DFT-r2SCAN gives Li4ThGe2 [P42/mnm] a volumetric mass density of 5.18 g/cm³, an energy above the lowest-energy combination of other phases of 14 meV atom⁻¹, a cohesive energy E_c of 3.39 eV per atom and a DOS at E_F of 0.04 per eV per atom.
DFT-r2SCAN gives AcOF [F-43m] a volumetric mass density of 8.25 g/cm³, an energy above the lowest-energy combination of other phases of 39 meV atom⁻¹ and a cohesive energy E_c of 6.51 eV per atom. Experimentally, AcOF (CaF2 type, Fm-3m) has a density of 8.28 g/cm³ (X-ray density from lattice constants, X-ray diffraction).
DFT-r2SCAN predicts that monoclinic Y₅Au₂ [C2/c, #15] has a volumetric mass density of 7.02 g/cm³, an energy above the lowest-energy combination of other phases of 29 meV atom⁻¹, a cohesive energy E_c of 4.50 eV per atom and a DOS at E_F of 0.83 per eV per atom.
r²SCAN+rVV10 gives orthorhombic BaCdGeSe₄ [Ama2, #40] a volumetric mass density of 5.08 g/cm³, an energy above the lowest-energy combination of other phases of -13 meV atom⁻¹ and a cohesive energy E_c of 3.73 eV per atom. Measurements on BaCdGeSe4 (orthorhombic) find a density of 5.051 g/cm³ (from X-ray cell).
DFT-r2SCAN gives tetragonal CdIn₁₀S₁₆ [P-4m2, #115] (spin polarisation off) a volumetric mass density of 4.63 g/cm³ and a cohesive energy E_c of 3.45 eV per atom.
r²SCAN+U gives monoclinic KMn₃O₆ [Cm, #8] a volumetric mass density of 3.53 g/cm³ and an energy above the lowest-energy combination of other phases of 13 meV atom⁻¹.
DFT-r2SCAN predicts that tetragonal WRh₂Zn [P4/mmm, #123] has a volumetric mass density of 13.50 g/cm³, an energy above the lowest-energy combination of other phases of 4 meV atom⁻¹, a cohesive energy E_c of 5.43 eV per atom and a DOS at E_F of 0.49 per eV per atom.
DFT-r2SCAN predicts that MgInGaO4 [R3m] has a volumetric mass density of 5.57 g/cm³, an energy above the lowest-energy combination of other phases of 31 meV atom⁻¹ and a cohesive energy E_c of 4.85 eV per atom.